Calculated properties

With r2SCAN+rVV10//rev-vdW-DF2, we obtain for the SiCl4* → SiCl3* + Cl* step on Si-terminated CoSi2(111) at a CO precoverage of 3.6 nm⁻² (lateral cell area: 1.12 nm²) (remark: the same calculation in rev-vdW-DF2 missed its lab check on clean surfaces' barriers) an intrinsic activation energy of the surface step, from the adsorbed reactant of 1.43 eV, a transition-state energy referenced to the vapor-phase reactant of 0.93 eV and a transition-state energy relative to that on the clean surface, both referenced to the gas phase of 0.28 eV.

With HSE06 on r2SCAN geometries, we obtain for an In atom (bonded to 5 O at 2.08 to 2.15 Å) in amorphous InZnO_x (In/Zn = 5/1) (pristine, quenched model 4) (remark: such values missed their lab check, which had only other elements; a learned potential made the glass) a ¹¹⁵In nuclear quadrupole coupling constant (C_Q) of 207 MHz.